Computed values

Q: What does HSE06 hybrid DFT give for the neutral sulfur vacancy (next to 1 Sn and 2 W) in a sheet of tin tungsten molybdenum sulfide SnWMoS6 (27-atom cell, from the pure elements) (remark: doubtful: it includes the strain energy of another functional's geometry)?
A: The E_f is 2.2 eV.

Task: estimate the HSE06 hybrid DFT result for monoclinic indium aluminum selenide InAlSe2(001) (C2/c) (12.3 Å film).
Answer: VBM depth below vacuum 5.3 eV

Q: What does r2SCAN meta-GGA give for rhombohedral Cd2S3SeZn2(11-20) (R3m) (10.0 Å film)?
A: The EA is 4.0 eV.

Q: What does DFT (PBEsol) give for orthorhombic tantalum vanadium silicide TaVSi (Pnma)?
A: The Debye temperature derived from elastic moduli is 484.1 K.

Task: estimate the MS0 result for triclinic Ag4IS2Sn2Te5Zn2 (P1) (close pair) (remark: doubtful: it includes the strain energy of another functional's geometry).
Answer: E(pair) − E(isolated defects) -0.336 eV

Task: estimate the HISS result for a copper substitutional on indium (site 2 of 2) in indium antimonide-IV (Cmcm) (1 in 12).
Answer: DOS within ~0.4 eV of EF 0.290 states/eV per atom

Task: estimate the HSE06 hybrid DFT result for monoclinic ScPd8 intermetallic (C2/m).
Answer: DOS within ~0.4 eV of EF 0.711 states/eV per atom

Q: What does DFT (PBEsol) give for orthorhombic Sc2Ag2Al intermetallic (Cmmm)?
A: The DOS within ~0.2 eV of EF is 0.865 states/eV per atom.

Q: What does DFT (PBEsol) give for the neutral molybdenum vacancy (site 3 of 3) in monoclinic tantalum tungsten molybdenum nitride TaW3Mo3N7 (Cm) (42-atom cell)?
A: The DOS within ~0.4 eV of EF is 0.406 states/eV per atom.

Task: estimate the HSE06 hybrid DFT result for hexagonal MgSSeZn(10-10) (P63mc) (6.9 Å film).
Answer: average nearest-neighbor distance ⟨dNN⟩ 2.341 Å, distance between the top and bottom atomic planes of the slab 6.623 Å and shortest nearest-neighbor distance 2.213 Å

Task: estimate the HSE06 hybrid DFT result for cubic MgHfCuZn intermetallic (F-43m).
Answer: DOS within ~0.2 eV of EF 0.323 states/eV per atom and mean Fermi velocity ⟨vF⟩ 7.915 10⁵ m/s

Task: estimate the HSE06 hybrid DFT result for a tellurium substitutional on selenium (site 2 of 2) in orthorhombic Hg4SSe3 (Pmn21) (1 in 12).
Answer: calculated electronic gap between occupied and empty levels 0.000 eV

Q: What does r2SCAN meta-GGA give for the (110) surface of Ag2HgGeS2Se2 (Fmm2) (5.8 Å film)?
A: The EA is 4.6 eV.

Task: estimate the r2SCAN meta-GGA result for the neutral selenium vacancy (site 2 of 5) in triclinic Cd3SSe5Zn3 (P1) (24-atom cell, from the pure elements).
Answer: E_f 3.2 eV

Task: estimate the HSEsol result for tetragonal indium gallium aluminum antimonide In2GaAl2Sb5(100) (I-4m2) (6.7 Å film).
Answer: calculated band gap 0.5 eV

Q: What does r²SCAN+D3(BJ) give for a cesium substitutional on potassium in monoclinic potassium sodium ruthenium oxide KNaRu2O6 (C2/c) (1 in 4) (remark: not the ground state)?
A: The M_tot per cell is 8 μ_B and the max. atomic spin moment ms is 0.484 μ_B.

Q: What does WC give for the (001) surface of PbTe2 (Pa-3) (3.8 Å film)?
A: The work function is 4.0 eV.

Task: estimate the PET-OMat-S+D3(BJ) (machine-learned potential) result for a bismuth substitutional on selenium in monoclinic GeSe2 (germanium diselenide) (C2/m) (1 in 24).
Answer: substitutional energy 0.9 eV

Q: What does MACE-MPA-0 (machine-learned potential) give for orthorhombic silver manganese zirconium sulfide AgMnZrS4 (Imma) (remark: not the ground state)?
A: The ΔHf is -0.9 eV atom⁻¹.

Task: estimate the PET-OMAD-S (machine-learned potential) result for hexagonal Mg2RuGa intermetallic (P63/mmc).
Answer: C44 42.34 GPa, Poisson's ratio (Hill) 0.312, vL (polycrystal) 5.155 km/s, isotropic aggregate VS 2.692 km/s and Debye temperature derived from elastic moduli 346.9 K

Q: What does r2SCAN meta-GGA give for a nitrogen substitutional on oxygen (site 6 of 8) in monoclinic magnesium cadmium zinc oxide MgCd2ZnO4 (Cm) (6.25% N)?
A: The unit-cell edge length a is 12.52 Å, the lattice constant b is 3.417 Å, the length of lattice vector c is 11.94 Å, the ⟨dNN⟩ (dopant site, 4-fold coordination) is 2.085 Å and the per-atom volume change ΔV/V0 is 0.348 %.

Task: estimate the r²SCAN+SOC result for Zn substituting for Ag in Ca2Ag2Al3 (C2/m) (1 in 12).
Answer: DOS within ~0.4 eV of EF 0.438 states/eV per atom

Q: What does HISS+SOC give for monoclinic bismuth gallium oxide Bi3GaO6(001) (P21/c) (8.1 Å film)?
A: The EA is 2.7 eV.

Task: estimate the PET-OMat-S (machine-learned potential) result for tetragonal BCo2ScSi(100) (I4mm) (5.4 Å film).
Answer: γ_surf 2.4 J/m²

Q: What does HSE06 hybrid DFT give for a gallium substitutional on indium in tetragonal Mg2Ag2In intermetallic (P4/mbm) (1 in 6) (remark: doubtful: it includes the strain energy of another functional's geometry)?
A: The substitutional energy is 0.3 eV.

Task: estimate the vdW-DF-cx result for tetragonal cadmium zirconium oxide Cd2ZrO4 (P4322).
Answer: calculated band gap 1.9 eV

Q: What does DFT-LDA give for a titanium substitutional on scandium (site 1 of 2) in tetragonal scandium gallium aluminum nitride Sc2GaAl3N6 (P4mm) (1 in 8)?
A: The calculated width of the largest electronic gap close to EF is 0.266 eV and the calculated electronic gap between occupied and empty levels is 0.000 eV.

Q: What does DFT (PBEsol) give for PdAg8 (I4/mmm)?
A: The DOS within ~0.4 eV of EF is 0.261 states/eV per atom.

Q: What does PBEsol+DMFT give for Rh substituting for Co in Ir2CoPt (P4mm) (1 in 8)?
A: The largest paramagnetic-state d-shell local moment at long times is 0.742 μ_B and the instantaneous d-shell moment (maximum over sites) is 1.635 μ_B.

Task: estimate the r2SCAN meta-GGA result for a gold substitutional on mercury in orthorhombic BaHg2 intermetallic (Imma) (1 in 16) (remark: doubtful: the cells may differ in a second way, such as a distortion that only some of them made, so their differences needn't come from the stated change).
Answer: unit-cell edge length a 5.122 Å, lattice constant b 8.426 Å, length of lattice vector c 8.905 Å, ⟨dNN⟩ (dopant site, 10-fold coordination) 3.444 Å and per-atom volume change ΔV/V0 1.704 %

Q: What does r2SCAN meta-GGA give for a bromine substitutional on oxygen in cubic magnesium peroxide (1 in 32)?
A: The M_tot per cell is 1 μ_B and the max. atomic spin moment ms is 0.576 μ_B.

Task: estimate the N12 result for orthorhombic lead tin telluride PbSn2Te3(100) (Immm) (9.0 Å film).
Answer: EA 3.6 eV